[r2SCAN on PBEsol geometries] Ta (Im-3m, no. 229), C atoms randomly occupying interstitial sites, 3.0 per 100 lattice sites: rough share of the projected density of states at the Fermi level (on Ta) = 100 %, rough share of the projected density of states at the Fermi level (on C) = 0.0 %
[r2SCAN with semicore states] amorphous 3:1:1 indium-gallium-zinc oxide, Zn atom (bonded to 5 O at 1.97 to 2.13 Å), defect-free, quenched sample 2 (remark: such values missed their lab check; a learned potential made the glass): quadrupole coupling C_Q of ⁶⁷Zn = 22.7 MHz
[DFT (PBEsol)] rutile TiO2 supercell (8 formula units) with 1 Ge substituting for Ti, (101) film clamped to the lattice of MoO2, space group P1, the ideal rutile cell's axes (remark: not checked against measurements; undoped rutile TiO2 comes out much too soft; includes local shifts around the defects): mean polar displacement of Ti along a = 0.018 Å, mean polar displacement of Ti along b = 0.028 Å, mean polar displacement of Ti along c = 0.002 Å
[r2SCAN+rVV10 on rescaled PBEsol geometries] Mo (Im-3m, no. 229), [0-11] step (for a miscut toward (100)) on the (211) surface, unreconstructed, one layer high, from the vicinal (311) surface with terraces 7.2 Å wide (remark: this method missed its lab check; depends on the convention for the terraces' area, here their perpendicular projection): step formation energy per period = 475 meV, step formation energy per length = 106.6 meV/Å
[r2SCAN on PBEsol geometries] Mo3Si (Pm-3n, no. 223), disorder due to antisite defects, long-range order parameter 0.75, where 1 is ordered and 0 random: density of states at the Fermi level = 0.54 states/(eV atom), energy above the perfect crystal = 0.155 eV/atom
[HISS + one-dimensional multiphonon theory with HSE06 coupling] 4H-SiC (P6_3mc, no. 186), S(Si) defect, on the quasi-cubic site of Si, net spin 0 μB at charge +2 and 1 μB at charge +1 (remark: the same atoms are lower as another defect; from an extrapolated curve; such values missed their lab check badly, and real capture can be far faster): direct multiphonon capture cross-section at 300 K (electron capture at charge +2) = 8e-14 cm²
[HSE06 on r2SCAN geometries] amorphous 4:1:1 indium-gallium-zinc oxide, O atom (bonded to 3 In and 1 Zn; 3.21 Å from the defect) at interstitial H (charge -1; as a hydroxyl; nearest metals In at 2.4 Å, In at 2.5 Å, In at 2.8 Å, In at 2.9 Å and In at 2.9 Å) (remark: such values missed their lab check; a learned potential made the glass; it may ionize in a larger cell; metals trap two of the electrons, and in HSE06 such forms are almost never as stable as charge +1; includes a lasting rearrangement of the glass): quadrupole coupling C_Q of ¹⁷O = 1.56 MHz
[PBEsol with a finer k-mesh on r2SCAN+rVV10 geometries] shorted AlN thin-film capacitor (wurtzite structure, (0001) orientation) with MoN(0001) electrodes terminated by molybdenum, 8 cation planes thick, NiAs-type MoN strained to fit the film, abrupt single-domain model (remark: the same calculation in HSE06 missed its lab check): electron barrier (interface that the polarization points away from) = 2.01 eV, electron barrier (interface that the polarization points toward) = 2.62 eV, hole barrier (interface that the polarization points away from) = 2.23 eV, hole barrier (interface that the polarization points toward) = 1.61 eV
[HSE06 at r2SCAN's lattice] α-Al2O3 (R-3c, no. 167), H(i)-Ge(Al) associate, charge -1, C3 symmetry: bond length H-Ge (at the defect) = 1.477 Å
[DFT (PBEsol)] tin-doped monoclinic ZrO2, S.G. P21/c, 3.12% cation-site doping, 3.12% of O sites vacant and uncompensated, stress-free, one quasi-random Zr31SnO62 cell (remark: not checked against measurements): shortest edge of the pseudocubic cell = 5.126 Å, middle edge of the pseudocubic cell = 5.193 Å, longest edge of the pseudocubic cell = 5.315 Å
[HSE06 on r2SCAN+rVV10 geometries] O-deficient, Sr-doped monoclinic Hf0.5Zr0.5O2 (P21/c), 9.38% of cation sites holding Sr and 4.69% of O sites empty for charge neutrality, stress-free, one quasi-random Zr15Hf14Sr3O61 cell (remark: not checked against measurements): energy relative to the polar Pca21 phase = -35.3 meV per formula unit
[r2SCAN+rVV10] wurtzite AlN with Zn on 16.7% of the cation sites and Ti on 16.7% of the cation sites, (0001) film at -2% biaxial strain, one quasi-random Al32Zn8Ti8N48 cell (remark: not checked against measurements): lattice constant a = 3.100 Å, lattice constant c = 5.108 Å